Simulation summary

Bis(ethylcyclopentadienyl)ruthenium adsorbed on a full inhibitor layer of acetylacetone (enol) (bound by Hacac → C5H7O2* + ½ H2; 2.7 per nm²), less one molecule per cell, on bare Co(0001) (1.47 nm² cell) was studied in r2SCAN+rVV10, where its shortest distance from the molecule's C to the surface's Co equals 3.39 Å, its height of the precursor's Ru above the undisturbed layer's top heavy atom equals 2.2 Å and its net Bader charge of the adsorbed molecule equals -0.03 e.
In in place of one Si atom 3.1 Å below the Ni-terminated δ-Ni2Si(100) surface (axes b < a < c) was studied in RPBE on rescaled rev-vdW-DF2 geometries (remark: the same calculation in rev-vdW-DF2 missed its lab check on pure metals; the clean slab may be magnetic), where its substitution energy (In taken from gaseous InH3 minus 3/2 H2, Si returned to solid Si) equals 0.31 eV.